First-principles data

crystal  symmetry  case  method  remark  result
Nb1 Te2  P6_3/mmc  biaxially strained by +2% in the (0001) plane  rev-vdW-DF2  -  near-Fermi-level density of states (DOS, window half-width ≈ 0.4 eV) 0.681 states/eV per atom; total energy per atom referenced to zero strain 7.596 meV per atom; mean biaxial stress (tension positive) 2.392 GPa
Bi2 In1 S4  Pbam  -  DFT-HSE06  -  near-Fermi-level density of states (DOS, window half-width ≈ 0.4 eV) 0.334 states/eV per atom
K1 O1 S2 V2  P4/mmm  -  r2SCAN+D3(BJ)-ATM  -  near-Fermi-level density of states (DOS, window half-width ≈ 0.4 eV) 0.291 states/eV per atom; highest spin magnetic moment among all atomic sites 1.695 Bohr magnetons
Mo1 Nb3 Se2 Te6  P3m1  uniaxial [1-100] strain of -0.5%  r2SCAN+rVV10  -  near-Fermi-level density of states (DOS, window half-width ≈ 0.4 eV) 0.642 states/eV per atom; total energy per atom referenced to zero strain 0.233 meV per atom; σ (uniaxial, tension positive) -0.496 GPa
Cr1 Hf2 Si2  C2/m  alternating spin-up and spin-down (010) planes  DFT-r2SCAN  -  near-Fermi-level density of states (DOS, window half-width ≈ 0.4 eV) 0.512 states/eV per atom; highest spin magnetic moment among all atomic sites 2.386 Bohr magnetons; energy relative to the FM-initialized state -10.41 meV per Cr atom
Rh1 Sn4  P3_121  -  DFT-PBEsol  -  near-Fermi-level density of states (DOS, window half-width ≈ 0.4 eV) 0.334 states/eV per atom
Fe1 Nb2 Ni9  P4/mmm  -  DFT-r2SCAN  -  near-Fermi-level density of states (DOS, window half-width ≈ 0.4 eV) 1.039 states/eV per atom; spin polarisation in the vicinity of the Fermi level -15.84 %; highest spin magnetic moment among all atomic sites 3.313 Bohr magnetons
Nb6Mo5Ti  Immm  -  DFT-r2SCAN  -  near-Fermi-level density of states (DOS, window half-width ≈ 0.4 eV) 0.865 states/eV per atom
Hf2TiPd2Ni2Sb4  Pm  at 16 GPa  DFT-HSE06  doubtful: the run may have ended in a false, metastable or unconverged electronic or spin state  near-Fermi-level density of states (DOS, window half-width ≈ 0.4 eV) 0.233 states/eV per atom
Al1 C2 V1 W2  P6_3/mmc  -  LAK  -  near-Fermi-level density of states (DOS, window half-width ≈ 0.4 eV) 0.637 states/eV per atom
Al2 N2 Ta1 Ti3  P-3m1  -  rSCAN  -  near-Fermi-level density of states (DOS, window half-width ≈ 0.4 eV) 0.371 states/eV per atom
In3 O2 Y6  I4/mmm  -  rMS-RPBEl  -  near-Fermi-level density of states (DOS, window half-width ≈ 0.4 eV) 0.524 states/eV per atom
CrRhNi2  F222  +2.4% biaxial strain in the (001) plane  mBEEF  -  near-Fermi-level density of states (DOS, window half-width ≈ 0.4 eV) 0.996 states/eV per atom; spin polarisation in the vicinity of the Fermi level -19.20 %; highest spin magnetic moment among all atomic sites 3.029 Bohr magnetons
C2 Si3 Sn1  P3m1  -  DFT-PBEsol  -  near-Fermi-level density of states (DOS, window half-width ≈ 0.4 eV) 0.148 states/eV per atom
Cr1 Mn2 Rh12 W1  I4/mmm  -  DFT-r2SCAN  -  near-Fermi-level density of states (DOS, window half-width ≈ 0.4 eV) 0.965 states/eV per atom; spin polarisation in the vicinity of the Fermi level 24.91 %; highest spin magnetic moment among all atomic sites 3.820 Bohr magnetons
Pb3 Pt3 Se5 Te1  P3m1  -  DFT-HSE06  -  near-Fermi-level density of states (DOS, window half-width ≈ 0.4 eV) 0.348 states/eV per atom
Mo2 Se8 V1 W1  Imm2  -  vdW-DF-cx  -  near-Fermi-level density of states (DOS, window half-width ≈ 0.4 eV) 0.308 states/eV per atom
AgPb2As3  Cc  -  DFT-PBEsol  -  near-Fermi-level density of states (DOS, window half-width ≈ 0.4 eV) 0.246 states/eV per atom
S6 Se1 Te1 Zr4  P3m1  with the lattice vectors of Pt4S6SeTe  DFT-HSE06  -  near-Fermi-level density of states (DOS, window half-width ≈ 0.4 eV) 0.148 states/eV per atom
Ag1 Bi2 Pd9  P4/mmm  at 8 GPa  vdW-DF-C09  -  near-Fermi-level density of states (DOS, window half-width ≈ 0.4 eV) 0.620 states/eV per atom
Ag1 Bi2 In8  C2/m  biaxially strained by -3.6% in the (100) plane  DFT-PBEsol  -  near-Fermi-level density of states (DOS, window half-width ≈ 0.4 eV) 0.464 states/eV per atom; mean biaxial stress (tension positive) -0.301 GPa
Ni1 Pd9 Sn2  P4/mmm  -  DFT-PBEsol  -  near-Fermi-level density of states (DOS, window half-width ≈ 0.4 eV) 1.061 states/eV per atom
S3 Se3 Sn4 Zn2  C2/m  with the lattice vectors of Pb4Zn2S3Se3  DFT-PBEsol  -  near-Fermi-level density of states (DOS, window half-width ≈ 0.4 eV) 0.131 states/eV per atom
Co2 Cu5 Ni5  C2/m  biaxially strained by -0.75% in the (001) plane  DFT-PBEsol  doubtful: the average over energy may be far from the value at the Fermi level itself, and can even change the other way  near-Fermi-level density of states (DOS, window half-width ≈ 0.4 eV) 1.081 states/eV per atom
WPt6Ti5  Cmmm  -  DFT-r2SCAN  -  near-Fermi-level density of states (DOS, window half-width ≈ 0.4 eV) 0.770 states/eV per atom
Pt5 S1 Se4 Te5  P3m1  biaxially strained by +0.5% in the (0001) plane  TM  -  near-Fermi-level density of states (DOS, window half-width ≈ 0.4 eV) 0.366 states/eV per atom
N8 Ti3 Y5  R-3m  ε = +1.6% along [1-100], all other strain components zero  r2SCAN+SOC  -  near-Fermi-level density of states (DOS, window half-width ≈ 0.4 eV) 0.287 states/eV per atom
Se2 Ti1  Pnma  -  TM  -  near-Fermi-level density of states (DOS, window half-width ≈ 0.4 eV) 0.280 states/eV per atom
Ca1 O4 Ti2  Cmcm  shear strain of +3% between the [100] and [001] directions  WC  -  near-Fermi-level density of states (DOS, window half-width ≈ 0.4 eV) 0.436 states/eV per atom
Hg2 Se5 Sn4 Te1  P3m1  -  WC  -  near-Fermi-level density of states (DOS, window half-width ≈ 0.4 eV) 0.280 states/eV per atom
Hf4 Mo1 Si3  I4/mcm  -  DFT-r2SCAN  -  near-Fermi-level density of states (DOS, window half-width ≈ 0.4 eV) 0.486 states/eV per atom
Mo3 Nb1 S3 Se5  P3m1  at 1 GPa  SCAN  -  near-Fermi-level density of states (DOS, window half-width ≈ 0.4 eV) 0.218 states/eV per atom